{"formula": "(100) face of Si0.5Ge0.5 with a dimer reconstruction of 2×1 periodicity and one chemisorbed hydrogen per dimer atom", "case": "recoil ejection of Ge from the surface, kick along the outward normal to Ge, 3 Ge-Ge and 1 Ge-Si bonds to the surface, 2.66 Å below the highest atom, 1.22 nm² cell at 0 K", "xc": "r²SCAN", "mean d_Ge-Ge to the surface prior to the kick [angstrom]": 2.44, "initial length of the Ge–Si bond to the surface [angstrom]": 2.40}
{"formula": "clean TiN(100)", "case": "surface N atom (bonded to 5 Ti, and to Si of the adsorbate; 0.1 Å above the adsorbate-free surface's top heavy atom) beside the adsorbed product of the step SiH3(NSi2H6) → SiH3* + NSi2H6*, θ = 0.86 nm⁻²", "xc": "PBEsol ΔSCF on r2SCAN+rVV10 geometries", "remark": "its lab check passed, but had no case like this; the program warned about the relaxation's electronic state; the product may have lower forms", "N 1s BE (vs. E_F, one-point calibration to experiment) [eV]": 397.80, "N 1s core-level shift with respect to the substrate line [eV]": 0.37}
{"formula": "low quartz (silicon(IV) oxide)", "case": "complex formed by an Al-for-Si substitution and a S-for-O substitution (Al_Si–S_O), charge +2, spin 1/2, about C1 symmetry, nucleus: O with 2 Si at 1.62 to 1.63 Å, 2.85 Å from the atom with the most spin", "xc": "HSE", "¹⁷O isotropic hyperfine coupling constant [MHz]": -12.8, "¹⁷O dipolar hyperfine coupling T (A∥ = a_iso + 2T) [MHz]": -4.30, "¹⁷O nuclear quadrupole coupling e²Qq/h [MHz]": -5.24, "asymmetry parameter of the electric-field-gradient (EFG) tensor": 0.29, "spin density integrated over the atom's Voronoi cell [electrons]": 0.029, "spin-up minus spin-down s occupation in the atom's PAW sphere [electrons]": 0.002}
{"formula": "a single Ga adatom on Cu(111)", "xc": "GGA-PBEsol", "remark": "the same calculation in r2SCAN+rVV10 missed its lab check on metal adatoms", "adsorption energy relative to the free atom (negative = bound) [eV]": -3.064}